Calculated properties

[optB88-vdW//rev-vdW-DF2] MoO2(CH3)Cl adsorbed on the Mo (321) facet (remark: the same calculation in rev-vdW-DF2 missed its lab check): formation energy (reference states: Mo(s), CH4(g), HCl(g), H2O(g), H2(g)) = -4.81 eV
[LAK on r2SCAN geometries] amorphous phase of In-Ga-Zn-O with 1:4:1 cation stoichiometry, Ga atom (bonded to 4 O at 1.84 to 1.88 Å), defect-free, melt-quenched sample 1 (remark: such values missed their lab check; a learned potential made the glass): ⁷¹Ga NMR quadrupolar coupling parameter C_Q = 8.4 MHz
[DFT (PBEsol)] layered hexagonal (held flat) GaN with Sc on 16.7% of the cation sites, clamped to the wurtzite phase's (0001) plane at -3% biaxial strain, one quasi-random Ga40Sc8N48 cell (remark: not checked against measurements): lattice constant a = 3.141 angstrom, cell length c = 5.788 angstrom
[ωB97M-V//PBE0-D3(BJ)] the gas-phase reaction BH2N(C(CH3)(NCH3))(CH3) → BHN(C(CH3)(NCH3))(CH3) + H (remark: not checked against measurements): Δ_rH(298 K) = 356.7 kJ/mol
[rev-vdW-DF2//r2SCAN+rVV10] trifluoroacetylacetone (enol) adsorbed on α-quartz SiO2(0001) with 9.7 geminal silanols per nm², coverage 0.70 per nm², intact (remark: the same calculation in r2SCAN+rVV10 missed its lab check): adsorbate binding energy E_b (more negative = stronger binding) = -0.55 eV
[binary-encounter-Bethe (BEB) theory on Hartree-Fock orbitals with an ωB97M-V threshold] gaseous HfCl3(NMe2), name: trichloro(dimethylamido)hafnium (remark: not checked against measurements; Hartree-Fock's electronic state may differ from DFT's): σ_ion (total, electron impact, 70 eV) = 19.8 Å², σ_ion (total, electron impact, 100 eV) = 19.3 Å², σ_ion (total, electron impact, 200 eV) = 15.2 Å², σ_ion (total, electron impact, 500 eV) = 8.91 Å², σ_ion (total, electron impact, 1000 eV) = 5.39 Å²
[RPBE] 5-atom palladium cluster on the (111) surface of copper, most stable structure located, not reacted with the substrate (remark: the same calculation in r2SCAN+rVV10 missed its lab check; this method wrongly makes the bulk metal magnetic): per-atom energy with the bulk metal as zero = 0.27 eV
[B2GP-PLYP-D3(BJ)//ωB97X-D3(BJ)] the gas-phase dissociative electron attachment e⁻ + FeCp(CO) → Fe(CO)⁻ + Cp (remark: not checked against measurements; spin-contaminated): E_th (thermochemical, 0 K) = 2.91 eV
[PBEsol at r2SCAN's lattice] alpha-alumina (space group R-3c), C dopant on an O site, charge -2, C1 symmetry, local vibrational mode: the highest of 2 (remark: its lab check passed, but had no case like this): harmonic frequency ω = 998 cm^-1
[r2SCAN+rVV10] NH2/NH-terminated amorphous Si3N4 (4.3 NH2/nm², 4.3 NH/nm²), AlCl3 adsorbed, surface cell area 1.16 nm² (remark: one patch of a glass that a learned potential made; the slab has a lower form): shortest distance from the molecule's Al to the surface's N = 1.91 angstrom, shortest distance from the molecule's Cl to the surface's H = 2.43 angstrom, maximum fractional increase in the molecule's Al-Cl bond length upon adsorption = 4 %, Bader charge of the adsorbate = -0.03 e
[rev-vdW-DF2] gaseous RuC4O4 in the saturated vapor over solid Ru3(CO)12, molecular crystal, space group P21/c, 4 formula units per primitive cell (remark: this method missed its lab check on differences between like compounds; melting and decomposition are ignored; this method overstates metal-organics' vapor pressures, on average over tenfold; this functional's sublimation energies depend on the pseudopotentials): gas-phase mole fraction at the 1 Torr saturation temperature = 4.9e-11
[DD-PBE0] N_O defect in a-In-Ga-Zn-O with a cation ratio of In:Ga:Zn = 3:1:2, at the oxygen site whose three bonds to indium measured 2.08, 2.09 and 2.12 Å before defect formation (remark: a learned potential made the glass; not checked against measurements, and a related check on crystals missed; a single hole may be bound too weakly; one site in one model): donor ionization energy (1+/0) = 1.29 eV, (0/1-) defect level below the bottom of the conduction band = 0.52 eV, (1+/0) defect level above the top of the valence band = 1.64 eV, acceptor ionization energy (0/1-) = 2.42 eV
[LAK on r2SCAN geometries] amorphous gallium zinc oxide with an atomic Ga:Zn ratio of 2:1, O atom (bonded to 2 Ga and 1 Zn; 3.43 Å from the defect) at an O vacancy holding one H (charge -1; as H on metal; the missing O was bonded to 3 Ga; nearest metals Ga at 1.9 Å, Ga at 1.9 Å, Ga at 2.3 Å, Zn at 3.2 Å and Ga at 3.3 Å) (remark: such values missed their lab check; a learned potential made the glass; metals trap two of the electrons, and in HSE06 such forms are almost never as stable as charge +1): C_Q(¹⁷O) = 5.79 MHz
[rev-vdW-DF2] Mo(NH3)F3* dissociation to Mo(NH3)F2* and F* on the Mo/N termination of β-Mo2N(001) (remark: this method puts whole depositions too far uphill): reaction energy with each species adsorbed separately = -0.08 eV
[scalar-relativistic MP2] pair of neutral In and Ir atoms in vacuum, energy: CM frame, scattering: classical, potential: repulsive part, state: lowest found (remark: not checked against measurements): diffusion cross section at 100 eV = 5.52 Å², diffusion cross section at 300 eV = 3.65 Å²
[PBE0-D3(BJ)//ωB97X-D3(BJ)] gas-phase dissociative ionization e⁻ + GaMe3(NH3) → GaMe3⁺ + NH3 + 2 e⁻ (remark: not checked against measurements): E_th (thermochemical, 0 K) = 9.11 eV